1. LiAlS2 (R3m): r2SCANh calculated smallest direct gap 2.862 eV
2. wurtzite ZnS (P6_3mc), -1% biaxial strain in the (0001) plane: GW (G₀W₀@PBE) calculated smallest direct gap 3.238 eV; vs expt.: unstrained ZnS (2H, P63mc): band gap = 3.91 eV (2 K, gap at Gamma)
3. Hf2Zr2SnS10 (P-3m1), +1.5% biaxial strain in the (0001) plane, other dimensions held: r2SCAN+rVV10 calculated smallest direct gap 1.678 eV
4. Na2BiNbO6 (R3): r2SCAN calculated smallest direct gap 1.982 eV
5. In5AlP6 (P-4m2), -1.2% uniaxial strain along [001]: WC calculated smallest direct gap 0.811 eV
6. K2ClBr (P4mm): HSEsol calculated smallest direct gap 5.306 eV
7. W2Mo2S3Te5 (Pm): LDA calculated smallest direct gap 0.879 eV
8. Ge9Si (I-4m2): HSE06 calculated smallest direct gap 0.931 eV